Calculated properties

Measurements on NiMnSb (C1_b half-Heusler, F-43m) find a density of 7530 kg/m³. PBEsol predicts that NiMnSb in I-4m2 (remark: not the ground state) has a crystal density of 7.883 g/cm³, a mean nearest-neighbor separation of 2.525 Å, a length of lattice vector a of 4.139 Å, a unit-cell edge length c of 5.788 Å and a mean distance d_avg of the 8 nearest atoms from the Ni site of 2.525 Å.